We ran r2SCAN meta-GGA on Ga₄SeS₃ in Cmmm, orthorhombic and found that its ΔEf is -0.41 eV per atom.
When MgCd₃Ta₂Pd₁₈ in I4mm, tetragonal is calculated with GGA-PBEsol, the ΔEf is -0.42 eV per atom.
When Mg₆S₂Se₃Te in Pm, monoclinic is calculated with PET-MAD-S 1.6 (machine-learned potential), the ΔEf is -1.45 eV per atom.
We ran r2SCAN meta-GGA on NaCuIn₂Se₂Te₂ in C2, monoclinic and found that its ΔEf is -0.63 eV per atom.
When LuCuCoP₂ in I-4m2, tetragonal is calculated with GGA-PBEsol, the ΔEf is -0.85 eV per atom.
When Ag₆O₂ClBr in Cmmm, orthorhombic is calculated with WC (remark: doubtful: it includes the strain energy of another functional's geometry), the ΔEf is -0.08 eV per atom.
When Au₅Ag₄Bi in P3m1, trigonal is calculated with GGA-PBEsol, the ΔEf is 0.16 eV per atom.
When Ti₂CrCoPt₂Al₂ in Pmmm, orthorhombic is calculated with r2SCAN meta-GGA (remark: doubtful: it includes the strain energy of another functional's geometry), the ΔEf is -0.70 eV per atom.